## ordered CdTe0.875Se0.125 in F-43m, point defect Sm_{Cd}, atomic position 16e: 0.62, 0.62, 0.62
r²SCAN+rVV10 with HSE06 band edges results
remark: 4f levels left out
trap level E_t − E_v (+/0): 1.38 eV
donor ionization energy (+/0): 0.01 eV

## SrMgSbBr in R-3m
r²SCAN+rVV10 results
exfoliation energy: 13.7 meV Å⁻²
exfoliation energy E_exf: 33 meV/atom
ionization potential of the 2D sheet: 5.11 eV

## MnTi2S6 in P-3m1, (0001)-oriented surface, top layer S, then Ti, S, S and Mn
r²SCAN+rVV10 results
specific surface energy: 0.19 J/m²

## strontium magnesium fluoride in Cmc21, point defect Li_{Mg}
r²SCAN with HSE06 band edges results
remark: further charges may be stable
emission linewidth at 300 K for electron capture by the 0 charge state: 1.08 eV